Computed values

Al<sub>29</sub>In<sub>6</sub>P<sub>36</sub>H<sub>3</sub> [P3m1] by HSE06 → theoretical band gap 2.5 eV
Mn<sub>8</sub>Ge [I4/mmm] by r²SCAN → theoretical band gap 0.0 eV
TcSn<sub>3</sub>HfHg<sub>3</sub>Ag<sub>8</sub>Te<sub>8</sub>Se<sub>8</sub> [C2] by r2SCAN+rVV10 → theoretical band gap 0.0 eV
HfZr6Se8 [Fm-3m] by r²SCAN → theoretical band gap 0.0 eV
Ba23Sr6ZnO30 [P1] by PBE0 → theoretical band gap 4.4 eV
TaLiO<sub>2</sub> [P6<sub>3</sub>/mmc] by G0W0 with spin-orbit coupling → theoretical band gap 2.6 eV
Cu<sub>5</sub>RhSr<sub>6</sub>As<sub>6</sub> [P-62m] by HSE06 → theoretical band gap 0.0 eV
ZrAgRbSeS<sub>2</sub> [Pnma] by r²SCAN → theoretical band gap 0.7 eV
PtSr<sub>2</sub>O<sub>3</sub> [Imm2] by HSE06 → theoretical band gap 1.9 eV
V<sub>2</sub>SnI<sub>6</sub> [P-31m] by HSE06 → theoretical band gap 2.6 eV
Cd<sub>11</sub>Hg<sub>5</sub>P<sub>32</sub> [P1] by r2SCANh → theoretical band gap 1.1 eV
PtNaKSiTe<sub>4</sub> [I4/mcm] by HSE06 → theoretical band gap 1.6 eV
AlBeMgAgTe<sub>4</sub> [Pc] by HSE06 → theoretical band gap 2.8 eV
WKO<sub>3</sub>F [P-6] by DD-r2SCANH with spin-orbit coupling → theoretical band gap 6.1 eV
WMo2Se6 [Cmcm] by r²SCAN → theoretical band gap 1.2 eV
Cs3LuH6 [P-1] by HSE06 → theoretical band gap 3.9 eV
natisite-type TiNa<sub>2</sub>GeO<sub>5</sub> by HSE06 → theoretical band gap 5.4 eV
LiSiSe<sub>2</sub> [P-1] by an optimally tuned hybrid with spin-orbit coupling → theoretical band gap 3.3 eV
Fe<sub>4</sub>GeTe [P-62m] by r²SCAN → theoretical band gap 0.0 eV
Al<sub>2</sub>HgLi<sub>2</sub>S<sub>5</sub> [C2] by HSE06 → theoretical band gap 3.4 eV
As<sub>2</sub>Te<sub>3</sub> [P2<sub>1</sub>/c] by G0W0 with spin-orbit coupling → theoretical band gap 1.1 eV [measured: band gap 1.0 eV]
RbInO2 [Pna21] by r²SCAN → theoretical band gap 2.4 eV
Be<sub>5</sub>Hg<sub>2</sub>Mg<sub>3</sub>F<sub>20</sub> [I4<sub>1</sub>/a] by HSE06 → theoretical band gap 6.0 eV
NiBa<sub>3</sub>C<sub>6</sub> [P6<sub>3</sub>/m] by HSE06 → theoretical band gap 1.3 eV